Simulation summary

## SrIr$_{2}$P$_{2}$ (space group P3$_{2}$21)
r2SCAN results
density: 9.54 g/cm³
energy above competing phases: -100 meV/atom
cohesive energy: 5.60 eV/atom

## AgZn5 (space group P-62m)
r2SCAN+rVV10 results
density: 8.42 g/cm³
energy above competing phases: -9 meV/atom
cohesive energy: 1.97 eV/atom
states at Fermi level: 0.14 per eV per atom

## La$_{2}$SiP (space group Cmcm)
HSE06 results
density: 5.17 g/cm³
energy above competing phases: 4 meV/atom

## Y$_{5}$Mg$_{4}$Ru$_{4}$ (space group I4/mmm)
r2SCAN results
density: 5.58 g/cm³
energy above competing phases: 29 meV/atom
cohesive energy: 4.28 eV/atom
states at Fermi level: 0.50 per eV per atom